Computed values

| Compound | Symmetry | Functional | Result | experimental value |
|---|---|---|---|---|
| Sc7Mg2 | P-31m | r²SCAN | theoretical bandgap energy 0.00 eV | - |
| Ba3TiBi3 | Cmce | r2SCAN+rVV10 | μ_0M 0.041 T; spin polarization at the Fermi level 100 % | - |
| BaMg2InSi | I4mm | r²SCAN | PDOS(E_F) of barium 5d orbitals per eV per atom of Ba 0.38; PDOS(E_F) of indium 5s orbitals per eV per atom of In 0.016; PDOS(E_F) of indium 5p orbitals per eV per atom of In 0.67; PDOS(E_F) of silicon 3p orbitals per eV per atom of Si 0.17 | - |
| Rh7SnBi2Te2 | C2/m | r²SCAN | theoretical energy gap including spin-orbit interaction 0.00 eV | - |
| HgBr2 | Cmc21 | r2SCAN+rVV10 | m*_DOS (electrons) 0.39 m_0; electron effective density of states (Nc) at room temperature 6.1e+18 cm^-3; CB1–CB2 separation 0.98 eV; m_h* 1.9 m_0; density-of-states mass m_d* for holes 6.0 m_0; effective density of states at the valence band edge at room temperature 3.7e+20 cm^-3 | - |
| SrCaCu4Al2 | P-6m2 | r²SCAN | C11 156 GPa; C12 48.5 GPa; C13 16.6 GPa; C33 93.2 GPa; C44 15.1 GPa | - |
| URuSb | P-62m | r²SCAN | ρ 12.1 g/cc | - |
| Pd9Al2Te | P4/mmm | r²SCAN | PDOS(E_F) of palladium 4d orbitals per eV per atom of Pd 0.69; PDOS(E_F) of aluminum 3p orbitals per eV per atom of Al 0.087; PDOS(E_F) of tellurium 5s orbitals per eV per atom of Te 0.045; PDOS(E_F) of tellurium 5p orbitals per eV per atom of Te 0.67 | - |
| SrCu2Ga2 | P4/nmm | r²SCAN | bulk modulus 70 GPa | - |
| LaMg4Pt | Pmma | r²SCAN | resistivity–mean free path product along the worst axis 23.4 ×10⁻¹⁶ Ω m² | - |
| AgAsSe2 | P3m1 | HSE06 | theoretical bandgap energy 0.63 eV | AgAsSe2 (rocksalt (B1), Fm-3m): band gap = 0.9 eV |
| In2Mo15Se19 | R-3c | r²SCAN | ε″ (interband, 0.5 eV) 24; ε″ (interband, 0.75 eV) 12; ε″ (interband, 1 eV) 5.4; ε″ (interband, 1.25 eV) 5.1; ε″ (interband, 1.5 eV) 5.8; ε″ (interband, 2 eV) 8.7 | - |
| KNaSn2F6 | R3 | r²SCAN | ΔH_f -2.63 eV per atom | - |
| ScZr5Al3 | P63/mcm | r²SCAN | principal component of the electric field gradient at the scandium site 0.66 ×10²¹ V/m²; asymmetry parameter of the electric field gradient at Sc 0.00; magnitude of the Sc quadrupole coupling constant 3.52 MHz; highest Sc NQR frequency 0.753 MHz; principal component of the electric field gradient at the aluminum site 0.59 ×10²¹ V/m²; asymmetry parameter of the electric field gradient at Al 0.85 | - |
| CaZnNiF6 | P42nm | r2SCAN+U shifted to the HSE06 gap | long-wavelength limit of the optical refractive index n_∞ 1.49; high-frequency dielectric constant ε_∞ 2.23; index of refraction at 589 nm 1.50; zero-frequency electronic birefringence Δn(0) 0.025; Δn at 589 nm 0.025; Abbe number 78 | - |
| KW3Cl9 | P-31m | r2SCAN+U | maximum spin moment within an atomic sphere 1.59 μB; average spin splitting in the highest 1 eV of occupied states 0.016 eV; mean spin-splitting energy over the first 1 eV of the unoccupied bands 0.010 eV; energy of the lowest competing magnetic order relative to the lowest altermagnetic order -0.2 meV per magnetic atom | - |
| Ce3Pd5Si | Imma | r²SCAN | d_NN(Pd–Si) 2.46 angstrom; d_NN(Ce–Pd) 2.95 angstrom | - |
| KCeCu2P2 | P-3m1 | r²SCAN | magnetic moment on the cerium atom 0.89 μB | - |
| Ca2CeTaN4 | P2/m | r²SCAN | 2p-projected electron count per N site in the occupied bands 4.3; normalized first moment of the occupied N 2p projected density of states about E_F -3.70 eV | - |
| In2(O2)F6 | Fmmm | r2SCAN+rVV10 | average QTAIM charge of In 2.22 e; average QTAIM charge of O 0.00 e; average QTAIM charge of F -0.74 e | - |
| Pt2BiTe | P-3m1 | r2SCAN+rVV10 | principal component of the electric field gradient at the bismuth site 21.6 ×10²¹ V/m²; asymmetry parameter of the electric field gradient at Bi 0.00; magnitude of the Bi quadrupole coupling constant 220 MHz; highest Bi NQR frequency 36.7 MHz; principal component of the electric field gradient at the tellurium site -22.0 ×10²¹ V/m²; asymmetry parameter of the electric field gradient at Te 0.00 | - |
| Pb3BrCl5 | C2/m | r2SCAN+rVV10 | d_NN(Pb–Cl) 2.84 angstrom; d_NN(Pb–Br) 2.98 angstrom | - |
| K3NdY2Se6 | C2/m | r2SCAN+rVV10 | electron effective mass along b 0.48 m_0; a-axis electron effective mass 0.48 m_0; effective electron mass along c* 0.73 m_0 | - |
| Sc3CoAg2 | Cmmm | r²SCAN | electronic density of states at the Fermi level N(E_F) 0.64 per eV per atom | - |